First-principles data

At the DD-RSH-CAM level, a C-on-Mo substitution (C<sub>Mo</sub>) in 3R-molybdenum disulfide shows an upper limit of the stable charge-state range of 0.00 e and a lowest value of q among the stable charge states of -2 e.
According to r2SCAN+rVV10, the P21/c monoclinic phase of HfO<sub>2</sub> with Sc dopants at 6.25% of cation sites and charge-neutralizing O vacancies at 1.56% of sites (epitaxially strained to the (111) plane of the polar phase at -2% biaxial strain, in its own lowest-energy orientation, single Hf<sub>30</sub>Sc<sub>2</sub>O<sub>63</sub> SQS) (remark: not checked against measurements; the monoclinic phase is strongly distorted) has a shortest cell edge in the pseudocubic setting of 5.024 Å, a pseudocubic lattice parameter b<sub>pc</sub>, with a<sub>pc</sub> ≤ b<sub>pc</sub> ≤ c<sub>pc</sub> of 5.134 Å and a largest pseudocubic lattice parameter of 5.322 Å.
At the r2SCAN+rVV10 on rev-vdW-DF2 geometries level, an ordered monolayer of the thiol C2H6S (R-SH → RS* + H*, R = ethyl, H* on a surface anion) on bare m-WO<sub>3</sub>(001) surface (Γ = 1.84 molecules nm⁻², 1/cell) (remark: not checked against measurements; protons moved, so the layer isn't quite the equation's product) shows a ΔE<sub>rxn</sub> per molecule (vs uncoated surface + gas, negative if favourable) of -1.14 eV.
According to ωB97X-D3(BJ), gaseous AlMe3(OH2)⁺ (doublet, cation of: aquatrimethylaluminium) has a shortest center-to-ligand Al-C distance of 1.928 Å, a maximum Al–C distance (central atom to ligand) of 2.326 Å, an Al–O distance of 1.931 Å, a minimum C-Al-C angle of 100 °, a θ<sub>max</sub>(C–Al–C) of 141 ° and a C-Al-O bond angle (min.) of 99 °.
According to r2SCAN meta-GGA, an O atom (bonded to 1 In and 3 Zn; 3.69 Å from the defect) at interstitial H (charge +1; as a hydroxyl; nearest metals Zn at 2.5 Å, Zn at 2.5 Å, Zn at 2.6 Å, Zn at 2.6 Å and Zn at 2.6 Å) in amorphous In-Zn mixed oxide with a molar In-to-Zn ratio of 1:3 (remark: such values missed their lab check; a learned potential made the glass; includes a lasting rearrangement of the glass) has a C_Q(¹⁷O) of 2.36 MHz and an EFG asymmetry parameter η of 0.66.
At the LAK + Boltzmann transport with a constant relaxation time level, CsCl-type LiAg [Pm-3m] (r2SCAN structure) (remark: the same calculation in r2SCAN missed its lab check on Hall coefficients for a constant mean free path) shows an ordinary low-field Hall coefficient R<sub>H</sub> at 295 K (negative for electrons) of -0.684 ×10⁻¹⁰ m³/C.
According to transition-state theory on r2SCAN+rVV10, the etch step SF6(g) → 3 F (each on 1 Ru) + SF3 (near the surface, with no covalent bond to it), where the SF3 is held as a cation (SF6 breaking its S-F bond) on uncovered Ru(0001) surface (in-plane supercell area: 1.01 nm2) (remark: not checked against measurements) has a base-10 logarithm of the forward rate per unoccupied site in s⁻¹, from the gas at 1 Torr, 250 °C of 4.4, a base-10 logarithm of the forward rate per unoccupied site in s⁻¹, from the gas at 1 Torr, 600 °C of 4.3, a lg(k/s⁻¹) at 25 °C, reactant already adsorbed of 10.6 and a lg(k/s⁻¹) at 250 °C, reactant already adsorbed of 11.7.
At the ωB97M-V//ωB97X-D3(BJ) level, gaseous HfF4(OMe2) (name: (dimethyl ether)tetrafluorohafnium) (remark: the ion is at best metastable) shows a Hf 5d component of the MO hosting the attached electron after geometry relaxation of the anion of 43 %, a Hf 6s component of the MO hosting the attached electron after geometry relaxation of the anion of 40 %, a portion of the geometry-optimised anion's extra-electron orbital falling outside the shells occupied in the free atoms of 11 % and an rms radius of the added electron's orbital at the anion equilibrium geometry of 1.9 Å.
At the PBEsol ΔSCF on HSE06 geometries level, a Si atom (bonded to 2 O at 1.62 to 1.65 Å, 1 Si at 2.37 Å and 1 Ge at 2.43 Å; 1.0 Å into the Si0.75Ge0.25 from the interface) in a stack of SiO<sub>2</sub> on fully relaxed (001) Si<sub>0.75</sub>Ge<sub>0.25</sub> (remark: atoms' shifts narrowly missed their lab check; one small model of the interface; the alloy is an ordered stand-in; the frozen core made Si's shifts 12% too large in test molecules) shows a Si 2p CLS vs. mean BE inside Si<sub>0.75</sub>Ge<sub>0.25</sub> of 1.82 eV, a Si 2p BE shift due to initial-state effects, relative to the average BE inside the Si<sub>0.75</sub>Ge<sub>0.25</sub> of 1.19 eV and a screening contribution to the Si 2p binding energy shift relative to the average in the Si<sub>0.75</sub>Ge<sub>0.25</sub> interior of 0.63 eV.
At the r2SCAN+rVV10//rev-vdW-DF2 level, the Si-terminated IrSi(011) surface with adsorbed O atoms (lattice axes b < a < c) (periodic surface cell of 1.57 square nanometres) (remark: not checked against measurements) shows a mean energy of formation per adsorbate from O<sub>2</sub>(g) at 0.6 per nm² of -2.34 eV.
According to LAK on r2SCAN geometries, an In atom (bonded to 5 O at 2.05 to 2.51 Å) in a-InGaZnO<sub>4</sub> at a low density of 4.75 g/cm³ (defect-free quenched configuration #1) (remark: such values missed their lab check, which had only other elements; a learned potential made the glass; the sign means little, as η is near 1) has a ¹¹⁵In quadrupolar coupling constant C_Q of -135 MHz.
According to LAK + Boltzmann transport with a constant relaxation time, tetragonal Nb<sub>4</sub>N<sub>3</sub> (structure optimized with r2SCAN) (remark: the same calculation in r2SCAN missed its lab check on Hall coefficients for a constant mean free path; a component's sign depends on the scattering that is assumed) has an ordinary Hall coefficient for B ∥ a and ω<sub>cτ</sub> ≪ 1 at 295 K (R<sub>H</sub> < 0 for electrons) of 0.247 ×10⁻¹⁰ m³/C, a R<sub>H</sub> (ordinary, B → 0, B ∥ c, T = 295 K, negative if electron-like) of -0.752 ×10⁻¹⁰ m³/C and a low-field ordinary Hall constant at 295 K, averaged over field directions (positive if hole-like) of -0.086 ×10⁻¹⁰ m³/C.
At the harmonic transition-state theory on rev-vdW-DF2 level, the elementary step CH<sub>3</sub>N(CH<sub>2</sub>)CH<sub>3</sub>* + * → CH<sub>3</sub>N(CH<sub>2</sub>)CH<sub>2</sub>* + H* on Pt(111) (remark: this method missed its lab check on barriers) shows a lg(k<sub>fwd</sub>/s⁻¹) at 200 °C of 8.5, a lg(k<sub>fwd</sub>/s⁻¹) at 300 °C of 9.6, a lg(k<sub>fwd</sub>/s⁻¹) at 400 °C of 10.4 and a base-10 logarithm of the per-site reverse rate constant in s⁻¹ at 300 °C and unit coverages of 7.5.
At the optB88-vdW//rev-vdW-DF2 level, AlClI<sub>2</sub> on Al/Co-terminated CoAl(110) (remark: the same calculation in rev-vdW-DF2 missed its lab check on binding energies; an adsorbate has partly split; some starts fell apart, so it may be short-lived) shows an adsorption Gibbs free energy ΔG<sub>ads</sub>(T, p) at T = 200 °C and p = 10 Pa, harmonic approximation of -1.94 eV, an adsorption Gibbs free energy ΔG<sub>ads</sub>(T, p) at T = 300 °C and p = 10 Pa, harmonic approximation of -1.66 eV and an adsorption Gibbs free energy ΔG<sub>ads</sub>(T, p) at T = 400 °C and p = 10 Pa, harmonic approximation of -1.39 eV.
At the r2SCAN meta-GGA level, an isolated 1.24 nm thick (111) slab of copper [Fm-3m] (slab of 6 atomic layers, ordered F adlayer (9 atoms/nm²) on the top surface, 300 K, transport along [10-1], projected onto atomic spheres) shows a proportion of the total ballistic conductance G<sub>bal</sub> in the fluorine adlayer of 2.1 %, a relative contribution of atomic layer 1 from the top to the ballistic conductance of 14.7 %, a relative contribution of atomic layer 2 from the top to the ballistic conductance of 16.1 %, a relative contribution of atomic layer 3 from the top to the ballistic conductance of 16.7 %, a relative contribution of atomic layer 4 from the top to the ballistic conductance of 17.0 % and a relative contribution of atomic layer 5 from the top to the ballistic conductance of 16.4 %.
According to ωB97M-V without VV10//ωB97X-D3(BJ), gaseous WOBr4 (name: tetrabromooxotungsten) has a dipole moment μ of 0.58 D.
According to ωB97M-V//ωB97X-D3(BJ), TaBr<sub>5</sub> + HI → TaBr<sub>4</sub>I + HBr (gas-phase protonolysis) (remark: this method missed its lab check on transition metals' reaction enthalpies) has an enthalpy of reaction at 298 K of 13.3 kJ mol⁻¹, a reaction free energy ΔG at 100 °C and 1 bar of 10.5 kJ mol⁻¹, a reaction free energy ΔG at 200 °C and 1 bar of 9.9 kJ mol⁻¹, a reaction free energy ΔG at 300 °C and 1 bar of 9.4 kJ mol⁻¹ and a reaction free energy ΔG at 400 °C and 1 bar of 8.8 kJ mol⁻¹.
At the optB88-vdW//rev-vdW-DF2 level, CHCHC adsorbed on the Co(0001) surface (remark: the same calculation in rev-vdW-DF2 missed its lab check) shows a ΔE<sub>form</sub> (ref. CH<sub>4</sub>(g) and H<sub>2</sub>(g)) of 3.55 eV.
At the ωB97M-V//ωB97X-D3(BJ) level, the gas-phase dissociation ZnMe(NC4H8) → Zn(NC4H8) + CH3 (ligand: pyrrolidino) (remark: not checked against measurements) shows a D_0 of 3.27 eV.
According to transition-state theory on rev-vdW-DF2//r2SCAN+rVV10 (no better than guessing on published processes), the initial uptake of MoO2Cl2 after the inhibitor butylphosphonic acid (100 Pa; a layer with a one-molecule gap in each cell wherever it stays) on bare TiN(100) versus amorphous HfO2 with 6.7 OH per nm² (precursor at 10 Pa) (remark: this method missed its lab check on sticking probabilities; first steps on ideal surfaces, not a film's selectivity; one patch of a glass that a learned potential made; the limits are for a further step that takes 1 s or no time; this approach missed its lab check on selectivity; uptake on HfO2 is rough; uptake on TiN(100) is rough) has a lower bound on log₁₀(r_TiN(100)/r_HfO<sub>2</sub>) at 250 °C of -7.7, a lower bound on log₁₀(r_TiN(100)/r_HfO<sub>2</sub>) at 400 °C of -6.2, a lower bound on log₁₀(r_TiN(100)/r_HfO<sub>2</sub>) at 550 °C of -5.2, a log10(r_TiN(100)/r_HfO<sub>2</sub>) upper bound (250 °C) of -3.9, a log10(r_TiN(100)/r_HfO<sub>2</sub>) upper bound (400 °C) of -3.2 and a log10(r_TiN(100)/r_HfO<sub>2</sub>) upper bound (550 °C) of -2.7.
According to r2SCAN meta-GGA, interstitial Na in FeSi-type RuSi [P213] (remark: this charge state isn't settled) has a Q<sub>Bader</sub>(Na), q = +1 of 0.72 e.
According to PBE0-D3(BJ) on r2SCAN+rVV10 geometries, one H2O molecule in organosilicate glass (SiCOH) with CH3/Si = 2/3 (Si<sub>27</sub>C<sub>18</sub>O<sub>45</sub>H<sub>54</sub> model) (at the bottleneck of one simulation cell, centered 2 Å from the nearest atom of the unperturbed glass, shortest guest–host contact H···H 2.08 Å) (remark: not checked against measurements; the glass is a bond-switching model; a lower path may be missing) has an energy barrier for permeation from the gas phase to the highest saddle point on the most favourable path through the glass of -0.05 eV and an activation energy for diffusion, from the most stable site to the top of the easiest path through the glass of 0.49 eV.
According to a collision-limit estimate on ωB97M(2)//PBE0-D3(BJ), the gas-phase reaction AlMe2Cl(OH2) → AlMe2Cl + H2O (remark: not checked against measurements) has a maximum possible log10 k∞ at 200 °C, k∞ in s⁻¹ of 8.3, a maximum possible log10 k∞ at 300 °C, k∞ in s⁻¹ of 9.7 and a maximum possible log10 k∞ at 400 °C, k∞ in s⁻¹ of 10.7.
According to rev-vdW-DF2, O out-diffusion at the Ir(111) surface (oxygen overlayer of 5.2 atoms/nm² (3 per cell), most loosely bound atom migrating from its most stable interstitial site in the top 2.15 Å to its most stable adsorption site, others left adsorbed) (remark: not checked against measurements) has an overall energy barrier without zero-point correction of 0.31 eV.
At the r2SCAN meta-GGA level, host Hf-O bond close to the interface of an amorphous HfO<sub>2</sub> film on amorphous In<sub>2</sub>O<sub>3</sub> (2.0 Å into the amorphous HfO2 from interface 1, total charge 0, reaction: Hf-O + H2 → Hf-H + H-O) (remark: one path at one site in one model; an end point may not be fully relaxed; the path dips below its end; the products have a lower arrangement; only H's modes are counted, with one too many at the saddle; not checked against measurements) shows a ZPE correction to the forward barrier (H) of 0.047 eV, a ΔZPE of the forward barrier for D of 0.033 eV, a zero-point contribution to the barrier of the back reaction with hydrogen of -0.083 eV, a zero-point energy correction to the reverse barrier for deuterium of -0.059 eV, a change in reaction energy due to zero-point energy, for hydrogen of 0.130 eV and a zero-point energy contribution to ΔE of reaction, with deuterium of 0.092 eV.
At the ωB97X-D3(BJ) level, the product complex of the gas-phase reaction Hf(CH3O)(MeCp)2(CH3) + Si(NH2)4 → Hf(MeCp)2(CH3)(NH2) + Si(NH2)3(OCH3) (singlet; second reactant: a molecular model of an amino group; surface modeled: silicon nitride) shows a Hf-O bond length (bond that breaks during the reaction) of 4.99 Å, a bond order (Mayer) of the Hf–O bond broken on going from reactants to products of 0.00, a Si-N bond length (bond that breaks during the reaction) of 3.86 Å, a bond order (Mayer) of the Si–N bond broken on going from reactants to products of 0.00, a d(Hf–N) for the bond formed by the reaction of 2.06 Å and a Mayer bond order of the new Hf–N bond made by the reaction of 1.11.
According to DFT (PBEsol), Ca/Hf co-substituted wurtzite Al<sub>0.75</sub>Sc<sub>0.25</sub>N with cation-site fractions of 4.17% Ca and 4.17% Hf (zero pressure, one Al<sub>32</sub>Sc<sub>12</sub>Hf<sub>2</sub>Ca<sub>2</sub>N<sub>48</sub> SQS, single-domain state) (remark: not checked against measurements) has a 33 component of the piezoelectric stress tensor e of 2.45 C/m2, a 31 component of the piezoelectric stress tensor e of -0.74 C/m2, a 15 component of the piezoelectric stress tensor e of -0.30 C/m2 and an effective thin-film piezoelectric coefficient e<sub>31</sub>,f of -2.28 C/m2.
According to PW6B95-D3(BJ)//ωB97X-D3(BJ), the precursor complex in the gas-phase ligand metathesis of IrH(CO)4 with AlCl3 giving IrCl(CO)4 and AlHCl2 (multiplicity: singlet) (remark: not checked against measurements) has an enthalpy at 298 K with respect to the infinitely separated reactants of -68.5 kJ mol⁻¹.
At the transition-state theory on rev-vdW-DF2//r2SCAN+rVV10 level, the reaction [C5H8O2]H* + RuO4 → [C5H8O2]ORuO2(OH)* at a full inhibitor layer of pivalic acid (bound by tBuCOOH + OH* → C5H9O2* + H2O; 2.8 per nm²), less one molecule per cell, on amorphous SiO<sub>2</sub> with 4.1×10¹⁴ OH/cm² (1.45 nm² periodic slab, gas held at 10 Pa) (remark: not checked against measurements; one patch of a glass that a learned potential made; the slab has a lower form; with estimated vibrations) shows an Arrhenius activation energy of the reaction from the adsorbed state at 250 °C of 1.24 eV, a log10 of the first-order rate constant for reaction of the adsorbed species, in s⁻¹, at 250 °C of 0.1, a log10(k_−1/s⁻¹) for the reverse step at 250 °C of -5.0 and a log10 of the reaction probability per impingement at T = 250 °C of -11.9.
At the r2SCAN meta-GGA level, an O vacancy in amorphous In-Ga oxide (In:Ga = 2:1) (180-atom sample no. 8, Fermi level at the conduction band minimum, against ½O2) (remark: a learned potential made the glass; not checked against measurements) shows a lowest defect formation energy over all sites, charge state +2 of 1.18 eV.
According to r2SCAN ΔSCF on r2SCAN+rVV10 geometries, a C atom (bonded to 3 H and C, and to W of the surface; one of 2 alike) of intact adsorbed acetylacetone (enol) on bare (110)-oriented tungsten surface (adsorbed at a surface density of 0.88 × 10¹⁴ per cm²) (remark: not checked against measurements) has a core-level C 1s binding-energy shift (relative to C bonded to 3 H and C in gaseous Hacac, 1.50 Å from its heavy neighbour, after adding the adsorbate-free surface's work function) of -1.00 eV, an initial-state part of the C 1s shift (relative to C bonded to 3 H and C in gaseous Hacac, 1.50 Å from its heavy neighbour, after adding the adsorbate-free surface's work function) of 1.81 eV and a final-state (screening) part of the C 1s shift (relative to C bonded to 3 H and C in gaseous Hacac, 1.50 Å from its heavy neighbour, after adding the adsorbate-free surface's work function) of -2.81 eV.
At the transition-state theory on r2SCAN+rVV10 (no better than guessing on published processes) level, the initial uptake of HfCl4 after the inhibitor butanethiol (100 Pa; a full layer wherever it stays) on bare C54-TiSi2(001) versus amorphous SiO2 with 4.1 OH per nm² (precursor at 10 Pa) (remark: this method missed its lab check on sticking probabilities; first steps on ideal surfaces, not a film's selectivity; one patch of a glass that a learned potential made; the limits are for a further step that takes 1 s or no time; the slab has a lower form; this approach missed its lab check on selectivity; uptake on TiSi2(001) is rough) shows a lower bound on log₁₀(r_TiSi<sub>2</sub>(001)/r_SiO<sub>2</sub>) at 150 °C of -31.6, a lower bound on log₁₀(r_TiSi<sub>2</sub>(001)/r_SiO<sub>2</sub>) at 250 °C of -28.9, a lower bound on log₁₀(r_TiSi<sub>2</sub>(001)/r_SiO<sub>2</sub>) at 350 °C of -27.1, a log10(r_TiSi<sub>2</sub>(001)/r_SiO<sub>2</sub>) upper bound (150 °C) of -27.8, a log10(r_TiSi<sub>2</sub>(001)/r_SiO<sub>2</sub>) upper bound (250 °C) of -23.4 and a log10(r_TiSi<sub>2</sub>(001)/r_SiO<sub>2</sub>) upper bound (350 °C) of -20.3.